Ga6AuBiBa4Se10S6 (Pm, No. 6) was studied in DFT-r2SCAN, where its formation energy equals -1.2 eV per atom.
PdZn7Cu16Si8Te16S16 (P2, No. 3) was studied in r2SCANh, where its theoretical density equals 5.17 g/cm^3.
Within DFT-r2SCAN, Al4Cu3CaO12 (Im-3, No. 204) is found to have an atomic volume of 9 Å^3/atom.
Within r2SCAN+rVV10, Zn12Nb4Sr2Na (R3m, No. 160) is found to have a net spin moment of 0.0 μB per atom.